Computed values

compound  case  method  remark  nuclear quadrupole interaction constant C_Q(¹¹⁵In) [MHz]
amorphous InGaZnO4  In atom (bonded to 6 O; 2.60 Å from the defect) at interstitial H (charge +1; as a hydroxyl; nearest metals Ga at 2.5 Å, In at 2.6 Å, In at 2.8 Å, Zn at 2.8 Å and Ga at 2.8 Å)  LAK on r²SCAN geometries  such values missed their lab check, which had only other elements; a learned potential made the glass  160